Calculated properties

Sr3Ge2O7 (I4/mmm) | HSE06 | ΔHf -2.4 eV atom⁻¹
KV₃O₇ (C2/m) | r2SCAN | ΔHf -2.6 eV atom⁻¹
Ti₃CN₂ (P3̄m1) | r2SCAN | ΔHf -1.6 eV atom⁻¹
Cu₆₄O (Fm3̄m), spin-restricted | r2SCAN | ΔHf 0.0 eV atom⁻¹
Ba₂NbO₄ (I4/mmm) | r2SCAN+rVV10 | ΔHf -3.1 eV atom⁻¹
Hf₄B₃C₂ (Cmcm) | r2SCAN+rVV10 | ΔHf -1.0 eV atom⁻¹
Nb2Te (C2/m) | r2SCAN | ΔHf -0.3 eV atom⁻¹
ordered ZnSe₀.₂S₀.₈ (I4̄m2) | r2SCAN+rVV10 | ΔHf -0.9 eV atom⁻¹
Ga₁₀Ge₂O₁₉ (Pm) | r2SCAN | ΔHf -2.0 eV atom⁻¹
KCrUO₆(NO₃) (P2₁/c) | r2SCAN | ΔHf -2.0 eV atom⁻¹
SrB₄ (P4/mbm), spin-restricted | r2SCAN+rVV10 | ΔHf -0.4 eV atom⁻¹
SrAg₂SiS₄ (I222) | r2SCAN | ΔHf -1.0 eV atom⁻¹